Q: What does r2SCAN, from the Fermi surface give for Hf₃LaN₄ in P6₃/mmc?
A: The mean plasma energy ħω_p is 5.10 eV.

Q: What does r2SCAN, from the Fermi surface give for Ni₇Sr₃N₄ in Immm?
A: The mean plasma energy ħω_p is 1.40 eV.

Q: What does r2SCAN, from the Fermi surface give for BiSc₂Te in Pbcm?
A: The mean plasma energy ħω_p is 2.91 eV.

Q: What does r2SCAN+rVV10, from the Fermi surface give for Ti₄La₃O₁₂ in Amm2?
A: The mean plasma energy ħω_p is 2.07 eV.

Task: estimate the r2SCAN+rVV10, from the Fermi surface result for Sb₃Se₂ in R3̄m.
Answer: mean plasma energy ħω_p 4.13 eV

Q: What does r2SCAN, from the Fermi surface give for MgTi4C3 in R-3m?
A: The mean plasma energy ħω_p is 2.63 eV.

Task: estimate the r2SCAN, from the Fermi surface result for MoScSi in P4/nmm.
Answer: mean plasma energy ħω_p 4.21 eV

Q: What does r2SCAN+rVV10, from the Fermi surface give for SnPt₂Li₂ in P3̄m1?
A: The mean plasma energy ħω_p is 6.44 eV.

Task: estimate the r2SCAN, from the Fermi surface result for Ta2Se in P4/nmm.
Answer: mean plasma energy ħω_p 2.75 eV

Task: estimate the r2SCAN, from the Fermi surface result for TlMg₃Li₆ in P2₁/m.
Answer: mean plasma energy ħω_p 5.19 eV

Q: What does r2SCAN, from the Fermi surface give for CrMo₂B₂ in P4/mbm?
A: The mean plasma energy ħω_p is 3.05 eV.

Task: estimate the r2SCAN, from the Fermi surface result for InHfCu₂ in Fm3̄m.
Answer: mean plasma energy ħω_p 5.65 eV

Q: What does r2SCAN+rVV10, from the Fermi surface give for Tl2Sb3Te6 in R-3m?
A: The mean plasma energy ħω_p is 2.35 eV.

Q: What does r2SCAN, from the Fermi surface give for SnOsSc₂ in P4/mmm?
A: The mean plasma energy ħω_p is 3.94 eV.

Task: estimate the r2SCAN, from the Fermi surface result for Rh₂Si in Pnma.
Answer: mean plasma energy ħω_p 3.10 eV

Q: What does r2SCAN, from the Fermi surface give for Ta5Ga2C3 in R-3m?
A: The mean plasma energy ħω_p is 3.25 eV.

Q: What does r2SCAN+rVV10, from the Fermi surface give for HgGeTe in P3m1?
A: The mean plasma energy ħω_p is 3.60 eV.

Q: What does r2SCAN, from the Fermi surface give for Heusler Pd2HfSn in Fm-3m?
A: The mean plasma energy ħω_p is 4.38 eV.

Q: What does r2SCAN, from the Fermi surface give for A15 GaMo₃?
A: The mean plasma energy ħω_p is 4.33 eV.

Q: What does r2SCAN+rVV10, from the Fermi surface give for NiPdTe in P4/nmm?
A: The mean plasma energy ħω_p is 5.17 eV.

Q: What does r2SCAN, from the Fermi surface give for GaZnSr in P6₃/mmc?
A: The mean plasma energy ħω_p is 4.49 eV.

Q: What does r2SCAN, from the Fermi surface give for Ti₃Ge in I4̄?
A: The mean plasma energy ħω_p is 1.47 eV.

Task: estimate the r2SCAN, from the Fermi surface result for Ti₂CN in R3̄m.
Answer: mean plasma energy ħω_p 6.20 eV

Q: What does r2SCAN+rVV10, from the Fermi surface give for La5Sb4Te in Immm?
A: The mean plasma energy ħω_p is 2.70 eV.